Simulation summary

r²SCAN+U gives triclinic Mo₂FeMgO₈ (P1, #1) a formation energy of -2.13 eV/atom.
PBEsol predicts that rhombohedral Ti₂ThH₆ (R3, #146) has a density of 7.04 g/cm³ and a states at Fermi level of 0.39 per eV per atom.
r²SCAN+D3 predicts that CaSc2TiS6 (C2/m) has a magnetic moment of 0.00 μB/atom.
r²SCAN+rVV10 predicts that elpasolite K2LiScF6 (Fm-3m) has a volume of 13.1 Å³/atom.
r2SCAN predicts that tetragonal Ti₂MnN₂ (P4/nmm, #129) has a density of 5.76 g/cm³, a cohesive energy of 5.94 eV/atom and a states at Fermi level of 0.469 per eV per atom.
r²SCAN+U predicts that triclinic AgCoS₂O₈ (P1̄, #2) has a volume of 12.3 Å³/atom.
r2SCAN gives MnCoGe2 (P21) a formation energy of -0.01 eV/atom.
a test of r²SCAN+U's magnetic order (no splitting calculated) gives Mn2As2O7 (C2/m) a mean altermagnetic splitting in HSE06 of 0.000 eV.
HSE06 predicts that monoclinic PbCs₃Br₅ (C2/c, #15) has a calculated band gap of 4.29 eV.
r2SCAN predicts that Ta3WC3 (P4/nmm) has a magnetic moment of 0.00 μB/atom.
r2SCAN predicts that SrPt (Pm-3m) has a magnetic moment of 0.00 μB/atom.
r²SCAN+rVV10 gives rhombohedral Tl₄CsBrF₄ (R3̄m, #166) a volume of 24.3 Å³/atom.